V_O containing one H in amorphous In_4Ga_1Sn_1O_x (sample of 11 electron-trapping sites, Fermi energy at the conduction band edge) was studied in r2SCAN (remark: a learned potential made the glass; not checked against measurements), where its share of sites whose stable charge is +1 equals 100 %.